* amorphous InGaZnO4, In atom (bonded to 5 O; 3.51 Å from the defect) at interstitial H (charge -1; as H on metal; nearest metals Ga at 1.6 Å, Zn at 1.7 Å, In at 2.9 Å, Zn at 3.0 Å and Zn at 3.5 Å): HSE06 on r²SCAN geometries (remark: such values missed their lab check, which had only other elements; a learned potential made the glass; usually not the lowest form at this charge; includes a lasting rearrangement of the glass) ¹¹⁵In quadrupolar coupling constant C_Q 338 MHz